Simulation summary

Within r²SCAN, Pd₇InGa₂ (space group I4/mmm) is found to have a shortest Pd–Ga distance of 2.50 Å, a shortest Pd–In distance of 2.82 Å and a closest Pd–Pd contact distance of 2.82 Å.
C₂₁H₁₃CdNO₄ (space group P1̄) was studied in r2SCAN+rVV10, where its distance to the convex hull equals 168 meV per atom, its crystal binding energy relative to isolated atoms equals 5.46 eV per atom and its ρ_calc equals 1.86 g/cm³.